According to HSE06, tellurium incorporated on the copper sublattice in wurtzite-stannite Cu₂CdSiSe₄ (1 in 8) has a calculated max. energy gap near EF of 0.882 eV, a calculated energy of the lowest unoccupied state relative to the highest occupied state of 0.882 eV, a net μ_spin per cell of 1 μB and a highest spin moment of any atom of 0.318 μB.
At the rVV10 level, MnFe₄Ge₃ [Im3̄m] shows a mean density of states in a window of roughly ±0.4 eV centred on EF of 0.675 states/eV per atom, a DOS spin polarization near EF of 49.89 %, a G_VRH of 97.99 GPa, a polycrystalline Young's modulus (Hill) of 252.2 GPa, an elastic stiffness coefficient c11 of 297.9 GPa and an elastic stiffness coefficient c12 of 147.4 GPa.
At the GGA-PBEsol level, a neutral barium-on-bismuth antisite in BaAgBiS₃ [P2₁/m] (24-atom cell) (remark: doubtful) shows a net μ_spin per cell of 0.249 μB and a highest spin moment of any atom of 0.040 μB.
At the DD-r2SCANH level, tellurium incorporated on the lead sublattice (3-fold site) in red lead (Pb₃O₄) (1 in 12) shows a calculated max. energy gap near EF of 2.481 eV and a calculated energy of the lowest unoccupied state relative to the highest occupied state of 2.481 eV. In experiments on Pb3O4 (P42/mbc), the band gap is 2.1 eV (n-type).
At the rMS-RPBEl level, carbon incorporated on the nitrogen sublattice in NbO-type WN (1 in 12) shows a mean density of states in a window of roughly ±0.4 eV centred on EF of 0.285 states/eV per atom.
At the MVS level, Be substituting for Si (site 2 of 2) in SiO2 [P212121] (12.5% Be) shows a net μ_spin per cell of 2.002 μB and a highest spin moment of any atom of 0.429 μB.
At the WC level, the (10-10) surface of WNi2 [P6/mmm] (3.5 Å film) (remark: doubtful: it includes the strain energy of another functional's geometry) shows a γ_surf of 3.10 J/m^2.
At the r2SCAN+rVV10 level, lithium incorporated on the manganese sublattice in MnAlF₅ [Cmcm] (1 in 6) shows a net μ_spin per cell of 24 μB and a highest spin moment of any atom of 4.254 μB.